Calculations on PbSnTeSe [P2₁/m] ([100], [010] shear strain component = +3.6%) with r2SCAN yield a strain energy per atom of 3.664 meV/atom and a shearing stress of 1.039 GPa.
Calculations on CdHg₃O₄ [Pm] (biaxial ε_∥ = -1%, (010) plane) with optB86b-vdW yield a strain energy per atom of 1.565 meV/atom and a mean in-plane stress σ_∥ (positive = tensile) of -1.502 GPa.
With PET-OMat-S (machine-learned potential), we obtain for aluminum monoxycarbide [R3̄m] (biaxial ε_∥ = +0.75%, (101̄0) plane) a strain energy per atom of 1.398 meV/atom and a mean in-plane stress σ_∥ (positive = tensile) of 2.895 GPa.
Calculations on Hg2SnSiAs4 [I-4] (-1% biaxial strain in the (001) plane) with PET-MAD-S 1.6 (machine-learned potential) yield a strain energy per atom of 1.178 meV/atom and a mean in-plane stress σ_∥ (positive = tensile) of -0.749 GPa.
Calculations on yttrium pentaphosphide [P2₁/m] (+0.8% [010] uniaxial strain) with PBEsol yield a strain energy per atom of 0.584 meV/atom and a σ (uniaxial, tension positive) of 1.199 GPa.
With r2SCAN+D4, we obtain for CuPS3 [P42/mnm] (+2.4% uniaxial strain along [001]) a strain energy per atom of 2.285 meV/atom and a σ (uniaxial, tension positive) of 1.534 GPa.
With SevenNet-0 (machine-learned potential), we obtain for Tl₂SiSe₃ [P1̄] (biaxial ε_∥ = -0.8%, (001) plane) a strain energy per atom of 0.216 meV/atom and a mean in-plane stress σ_∥ (positive = tensile) of -0.120 GPa.
Calculations on In₂Ga₄PAs₅ [Pmm2] (-2.4% [001] uniaxial strain) with r2SCAN yield a strain energy per atom of 3.233 meV/atom and a σ (uniaxial, tension positive) of -1.740 GPa.